Simulation summary

crystal & space group & case & functional & remark & result \\
\hline
zinc-blende gallium monoarsenide & F$\bar{4}$3m, No. 216 & Pd$_{\mathrm{Ga}}$ center & r²SCAN & the spin is unsure; a lower state may be missing & unpaired-spin count for q = 0 1 \\
ferroelectric lithium metaniobate & R3c, No. 161 & Ru$_{\mathrm{Nb}}$ center & r²SCAN & the spin is unsure & unpaired-spin count for q = +3 0.0; unpaired-spin count for q = +2 1; unpaired-spin count for q = +1 2; unpaired-spin count for q = 0 3; unpaired-spin count for q = -1 2; unpaired-spin count for q = -2 1 \\
tetragonal zirconium(IV) oxide & - & Co$_{\mathrm{i}}$ center & r²SCAN & a lower state may be missing & unpaired-spin count for q = +7 2; unpaired-spin count for q = +6 1; unpaired-spin count for q = +5 0.0; unpaired-spin count for q = +3 0.0; unpaired-spin count for q = +2 3; unpaired-spin count for q = +1 2 \\
diamond (carbon) & - & Ar$_{\mathrm{i}}$ center & r²SCAN & the spin is unsure; a lower state may be missing & unpaired-spin count for q = +2 0.0; unpaired-spin count for q = +1 1; unpaired-spin count for q = 0 0.0; μ_Ar in the PAW sphere at defect charge state q = +1 0.01 Bohr magnetons \\
anatase titanium(IV) oxide & - & F$_{\mathrm{i}}$ center & r²SCAN & the spin is unsure; a lower state may be missing; the guest may have taken a host atom's site & unpaired-spin count for q = +2 1; unpaired-spin count for q = +1 0.0; μ_F in the PAW sphere at defect charge state q = +2 0.00 Bohr magnetons \\
tetragonal GeSi$_3$ & P$\bar{4}$m2, No. 115 & C$_{\mathrm{i}}$ center, ordered alloy & r²SCAN & the spin is unsure; a lower state may be missing & unpaired-spin count for q = +1 1; unpaired-spin count for q = 0 0.0; unpaired-spin count for q = -1 1; μ_C in the PAW sphere at defect charge state q = +1 0.30 Bohr magnetons; μ_C in the PAW sphere at defect charge state q = -1 0.02 Bohr magnetons \\
α-trisilicon tetranitride & - & Re$_{\mathrm{Si}}$ center, 6c Wyckoff site, 4 N neighbors, mean distance 1.74 Å & r²SCAN & the spin is unsure & unpaired-spin count for q = +2 1; unpaired-spin count for q = +1 2; unpaired-spin count for q = 0 1; unpaired-spin count for q = -1 0.0; μ_Re in the PAW sphere at defect charge state q = +2 0.75 Bohr magnetons; μ_Re in the PAW sphere at defect charge state q = +1 1.53 Bohr magnetons \\
alpha-quartz silicon(IV) oxide & P3$_2$21, No. 154 & Pd$_{\mathrm{Si}}$ center & r²SCAN & the spin is unsure & unpaired-spin count for q = +2 0.0; unpaired-spin count for q = 0 2; unpaired-spin count for q = -1 1; unpaired-spin count for q = -3 1; unpaired-spin count for q = -4 0.0; μ_Pd in the PAW sphere at defect charge state q = 0 0.94 Bohr magnetons \\
rhombohedral IGZO & R3m, No. 160 & W$_{\mathrm{i}}$ center & r²SCAN & the spin is unsure; a lower state may be missing; the guest may have taken a host atom's site & unpaired-spin count for q = +6 0.0; unpaired-spin count for q = +5 1; unpaired-spin count for q = +4 2 \\
monoclinic YAl$_3$N$_4$ & Cm, No. 8 & Co$_{\mathrm{Y}}$ center, ordered alloy & r²SCAN & - & unpaired-spin count for q = +2 0.0; unpaired-spin count for q = 0 4; unpaired-spin count for q = -1 3; μ_Co in the PAW sphere at defect charge state q = 0 2.76 Bohr magnetons; μ_Co in the PAW sphere at defect charge state q = -1 2.45 Bohr magnetons \\
wurtzite InN & P63mc & interstitial Co & r²SCAN & a lower state may be missing & unpaired-spin count for q = +3 4; unpaired-spin count for q = +2 3; μ_Co in the PAW sphere at defect charge state q = +3 2.54 Bohr magnetons; μ_Co in the PAW sphere at defect charge state q = +2 2.24 Bohr magnetons \\
B-Ta2O5 & C2/c & interstitial K & r²SCAN & a lower state may be missing & unpaired-spin count for q = +1 0.0; unpaired-spin count for q = 0 1; μ_K in the PAW sphere at defect charge state q = 0 0.01 Bohr magnetons \\
triclinic hafnium zirconate & P$\bar{1}$, No. 2 & Si$_{\mathrm{Hf}}$ center, ordered alloy & r²SCAN & - & unpaired-spin count for q = +4 0.0; unpaired-spin count for q = +3 1; unpaired-spin count for q = +2 0.0; unpaired-spin count for q = 0 0.0; unpaired-spin count for q = -1 1; unpaired-spin count for q = -2 0.0 \\
h-BN & P63/mmc & Na on B's site & r2SCAN+rVV10 & the spin is unsure & unpaired-spin count for q = 0 2; unpaired-spin count for q = -1 1; unpaired-spin count for q = -2 0.0; μ_Na in the PAW sphere at defect charge state q = 0 0.00 Bohr magnetons; μ_Na in the PAW sphere at defect charge state q = -1 0.00 Bohr magnetons \\
3C-SiC & F-43m & W on Si's site & r²SCAN & the spin is unsure & unpaired-spin count for q = +2 0.0; unpaired-spin count for q = +1 1; unpaired-spin count for q = 0 2; μ_W in the PAW sphere at defect charge state q = +1 0.76 Bohr magnetons; μ_W in the PAW sphere at defect charge state q = 0 1.52 Bohr magnetons \\
cuprite (red copper oxide) & - & B$_{\mathrm{O}}$ center & r²SCAN & - & unpaired-spin count for q = +1 0.0; unpaired-spin count for q = 0 1; unpaired-spin count for q = -1 0.0; μ_B in the PAW sphere at defect charge state q = 0 0.02 Bohr magnetons \\
magnesium aluminium oxide spinel & - & B$_{\mathrm{i}}$ center & r²SCAN & the spin is unsure; a lower state may be missing & unpaired-spin count for q = +3 0.0; unpaired-spin count for q = +1 0.0; unpaired-spin count for q = 0 1; unpaired-spin count for q = -1 2; unpaired-spin count for q = -2 1; μ_B in the PAW sphere at defect charge state q = 0 0.33 Bohr magnetons \\
rutile tin(IV) oxide & - & Au$_{\mathrm{i}}$ center & r²SCAN & the spin is unsure; a lower state may be missing & unpaired-spin count for q = +4 1; unpaired-spin count for q = +3 0.0; unpaired-spin count for q = +2 1; unpaired-spin count for q = +1 0.0; μ_Au in the PAW sphere at defect charge state q = +4 0.33 Bohr magnetons; μ_Au in the PAW sphere at defect charge state q = +2 0.41 Bohr magnetons \\
tetragonal BaTiO3 & P4mm & Cu on Ba's site & r²SCAN & the perfect host is probably unstable at 0 K; the spin is unsure & unpaired-spin count for q = +1 0.0; unpaired-spin count for q = 0 1; unpaired-spin count for q = -1 0.0; μ_Cu in the PAW sphere at defect charge state q = 0 0.59 Bohr magnetons \\
wurtzite GaN & P63mc & Ir on Ga's site & r²SCAN & the spin is unsure & unpaired-spin count for q = +2 0.0; unpaired-spin count for q = +1 1; unpaired-spin count for q = 0 2; unpaired-spin count for q = -1 3; μ_Ir in the PAW sphere at defect charge state q = +1 0.56 Bohr magnetons; μ_Ir in the PAW sphere at defect charge state q = 0 1.19 Bohr magnetons \\
cubic zinc telluride & F$\bar{4}$3m, No. 216 & B$_{\mathrm{Te}}$ center & r2SCAN+rVV10 & the spin is unsure & unpaired-spin count for q = -2 1; unpaired-spin count for q = -3 0.0; μ_B in the PAW sphere at defect charge state q = -2 0.21 Bohr magnetons \\
alpha-aluminum(III) oxide & - & Ta$_{\mathrm{Al}}$ center & r²SCAN & the spin is unsure & unpaired-spin count for q = +2 0.0; unpaired-spin count for q = +1 1; unpaired-spin count for q = 0 2; unpaired-spin count for q = -1 3; unpaired-spin count for q = -2 2; μ_Ta in the PAW sphere at defect charge state q = +1 0.73 Bohr magnetons \\
α-tin(II) oxide & P4/nmm, No. 129 & Co$_{\mathrm{Sn}}$ center & r2SCAN+rVV10 & - & unpaired-spin count for q = 0 3; μ_Co in the PAW sphere at defect charge state q = 0 2.58 Bohr magnetons \\
zinc-blende GeSi & F$\bar{4}$3m, No. 216 & La$_{\mathrm{Ge}}$ center & r²SCAN & - & unpaired-spin count for q = +1 0.0; unpaired-spin count for q = 0 1; unpaired-spin count for q = -1 0.0; μ_La in the PAW sphere at defect charge state q = 0 0.07 Bohr magnetons \\
triclinic Ge$_4$Se$_3$S & P$\bar{1}$, No. 2 & Cr$_{\mathrm{i}}$ center, ordered alloy & r2SCAN+rVV10 & a lower state may be missing & unpaired-spin count for q = +3 3; unpaired-spin count for q = +2 4; unpaired-spin count for q = +1 5; unpaired-spin count for q = 0 4; μ_Cr in the PAW sphere at defect charge state q = +3 2.88 Bohr magnetons; μ_Cr in the PAW sphere at defect charge state q = +2 3.22 Bohr magnetons \\
cubic zinc monoselenide & - & Ru$_{\mathrm{i}}$ center & r²SCAN & the spin is unsure; a lower state may be missing & unpaired-spin count for q = +2 0.0; unpaired-spin count for q = +1 1; unpaired-spin count for q = 0 2; μ_Ru in the PAW sphere at defect charge state q = +1 0.87 Bohr magnetons; μ_Ru in the PAW sphere at defect charge state q = 0 1.72 Bohr magnetons \\
diamond cubic elemental silicon & Fd$\bar{3}$m, No. 227 & Ru$_{\mathrm{i}}$ center & r²SCAN & the spin is unsure; a lower state may be missing & unpaired-spin count for q = +1 1; unpaired-spin count for q = 0 2; unpaired-spin count for q = -1 1; μ_Ru in the PAW sphere at defect charge state q = +1 0.64 Bohr magnetons; μ_Ru in the PAW sphere at defect charge state q = 0 1.03 Bohr magnetons; μ_Ru in the PAW sphere at defect charge state q = -1 0.53 Bohr magnetons \\
MgO & Fm-3m & interstitial Ag & r²SCAN & the spin is unsure; a lower state may be missing & unpaired-spin count for q = +3 0.0; unpaired-spin count for q = +2 1; unpaired-spin count for q = +1 0.0; unpaired-spin count for q = 0 1; unpaired-spin count for q = -1 0.0; μ_Ag in the PAW sphere at defect charge state q = +2 0.33 Bohr magnetons \\
cubic yttrium sesquioxide & Ia$\bar{3}$, No. 206 & Mo$_{\mathrm{i}}$ center & r²SCAN & the spin is unsure; a lower state may be missing & unpaired-spin count for q = +6 0.0; unpaired-spin count for q = +5 1; unpaired-spin count for q = +4 2; unpaired-spin count for q = +3 3; unpaired-spin count for q = +2 2; unpaired-spin count for q = +1 1 \\
zinc-blende BP & F-43m & interstitial C & r²SCAN & the spin is unsure; a lower state may be missing & unpaired-spin count for q = +1 1; unpaired-spin count for q = 0 0.0; unpaired-spin count for q = -1 1; μ_C in the PAW sphere at defect charge state q = +1 0.38 Bohr magnetons; μ_C in the PAW sphere at defect charge state q = -1 0.35 Bohr magnetons \\
wurtzite CdSe & P63mc & Zr on Cd's site & r2SCAN+rVV10 & the spin is unsure & unpaired-spin count for q = +2 0.0; unpaired-spin count for q = +1 1 \\
ZrSiO4 & I41/amd & interstitial W & r²SCAN & the spin is unsure; a lower state may be missing & unpaired-spin count for q = +6 0.0; unpaired-spin count for q = +5 1; unpaired-spin count for q = +2 2; unpaired-spin count for q = +1 1; unpaired-spin count for q = 0 0.0; unpaired-spin count for q = -1 1 \\